DFT results

compound & symmetry & case & method & remark & formation energy [eV] \\
\hline
In4NPAs2 & Pmm2 & neutral P-on-In antisite (next to 2 N), 32-atom cell, from the pure elements & AM05 & doubtful: it includes the strain energy of another functional's geometry & 1.01 \\
hafnium zirconium titanium nitride (Hf$_{3}$ZrTi$_{2}$N$_{6}$) & P4/mmm & neutral zirconium-on-titanium antisite (Zr$_{Ti}$), 48-atom cell, μ$_{i}$ = μ$_{i}$(pure element) & r²SCAN+SOC & doubtful: it includes the strain energy of another functional's geometry & -0.05 \\